Calculated properties

At the r2SCAN level, a phosphorus–scandium defect pair (PSi–ScSi) in 4H-silicon carbide (P63mc) (4H polytype, charge +1, C1 symmetry, local vibrational mode: the only one, mostly of atoms other than the defect's P, in a phonon gap) (remark: its lab check passed, but had no case like this) shows a ¹²C→¹³C isotope shift of the harmonic frequency for one C atom 1.75 Å from the defect's P of -16.6 cm^-1.
According to r2SCAN, B on Ga's site next to interstitial Be in wurtzite GaN (P63mc) (charge +2, Cs symmetry, local vibrational mode: the 7th highest of 13, mostly of atoms other than the defect's B and Be, in a phonon gap) (remark: its lab check passed, but had no case like this) has a ¹¹B→¹⁰B isotope shift of the harmonic frequency for the defect's B atom of 0.8 cm^-1.
At the r2SCAN level, a nitrogen–tungsten defect pair (NS–WMo) in 2H-molybdenum disulphide (P63/mmc) (2H polytype, at the measured lattice, charge 0, Cs symmetry, local vibrational mode: the 2nd highest of 3) shows a change in harmonic vibrational frequency on ¹⁵N labelling of the ¹⁴N atom of the defect of -17.7 cm^-1.
According to r2SCAN, a tungsten–hydrogen defect pair (W_{Hf}–H_{i}) in HfZrO4 (HZO) (Pc) (polar orthorhombic phase, Hf and Zr in alternate (001) planes, charge -1, C1 symmetry, local vibrational mode: the highest of 3, mainly a stretch of W-H) has a deuterium isotopic shift Δν in the harmonic approximation (D substituted for the defect H) of -553.2 cm^-1 and a harmonic isotopic frequency ratio ω_H/ωD (D substituted for the H atom of the defect) of 1.408.
At the r2SCAN level, a carbon–lanthanum defect pair (CO–LaHf) in monoclinic hafnia (P21/c) (charge 0, at a 4-fold site of O, C1 symmetry, local vibrational mode: the highest of 2, mainly a stretch of O-C) (remark: its lab check passed, but had no case like this) shows a Δω_harm (¹²C→¹³C at defect C) of -22.6 cm^-1 and a Δω_harm (¹⁶O → ¹⁸O at an O site 1.41 Å from the defect C) of -23.9 cm^-1.
According to r2SCAN, a hafnium–oxygen defect pair (Hf_{In}–O_{i}) in bixbyite indium(III) oxide (Ia-3) (charge -1, C1 symmetry, local vibrational mode: the 3rd highest of 5, mostly of atoms other than the defect's O) (remark: its lab check passed, but had no case like this; may lie within the host's longitudinal optical band) has a ν_harm(¹⁸O) − ν_harm(¹⁶O) for isotopic substitution of the defect O of -3.3 cm^-1.
According to r2SCAN, a magnesium–phosphorus defect pair (MgIn–PIn) in InP (indium(III) phosphide) (charge 0, C1 symmetry, local vibrational mode: the 11th highest of 12 found about its light atoms, in a phonon gap) (remark: its lab check passed, but had no case like this; further local modes may be missing) has a harmonic wavenumber shift Δν̃ of the ²⁶Mg-labelled defect relative to the ²⁴Mg defect of -1.3 cm^-1.